First-principles data

A neutral Mg vacancy (site 1 of 3) in Mg5NiO6 (C2/m) (36-atom cell) was studied in r²SCAN, where its net spin moment of the cell equals 4 μB and its largest spin moment on one atom equals 1.395 μB. Within HSE12s, MgIn₂As₂ (P6₃/mmc, no. 194) is found to have a computed band gap of 0.0 eV. A neutral vacancy on the rhodium sublattice (site 2 of 3) in La₂Rh₄AgAs₃ (P4̄m2, no. 115) (30-atom simulation cell, with respect to the elemental phases) was studied in SCAN+rVV10 (remark: doubtful: it includes the strain energy of another functional's geometry), where its formation energy equals 1.8 eV. The (001) face of RbZnI₃ (C2/m, no. 12) (film thickness 17.5 Å) was studied in HSE06, where its computed band gap equals 4.3 eV. Ca₂Au₁₀AlGa (P4̄m2, no. 115) was studied in SCAN+rVV10 (remark: doubtful: it includes the strain energy of another functional's geometry), where its energy of mixing from CaAu5Ga and CaAu5Al in the I-4m2 structure equals -1.079 meV/atom. The (101̄0) face of Pd₂AuZn₆ (P6̄2m, no. 189) (film thickness 6.4 Å) was studied in GGA-PBEsol, where its density of states within about 0.2 eV of the Fermi level equals 0.404 states/eV per atom. Within GGA-PBEsol, O substituting for S in Cs3RbS2 (P-4m2) (1 in 16) is found to have a computed widest gap near the Fermi level of 1.634 eV and a computed gap between filled and empty levels of 1.634 eV. Within r²SCAN, a substitutional cadmium impurity at the zinc site in ordered Mg₀.₅Zn₀.₅S (Pmn2₁, no. 31) (substitution level 1/16) is found to have a lattice constant a of 3.920 Å, a lattice constant b of 6.827 Å, a lattice constant c of 6.364 Å, a mean distance from the doped site to its 4 nearest neighbours of 2.523 Å and a change in volume per atom of 0.904 %. Within r²SCAN, Ti6C2O (P42/mnm) is found to have a volume of 13 Å³/atom. KLaTa₂O₆ (Fm3̄m, no. 225) was studied in HSE06, where its density of states within about 0.4 eV of the Fermi level equals 0.254 states/eV per atom. Within optB88-vdW, the (112̄0) face of TlCdCrCl₆ (P312, no. 149) (film thickness 13.0 Å) is found to have an ionization energy of 6.6 eV. The (110) face of TiPd₃Zn₂ (P4/mmm, no. 123) (film thickness 8.1 Å) was studied in r²SCAN, where its work function equals 4.4 eV.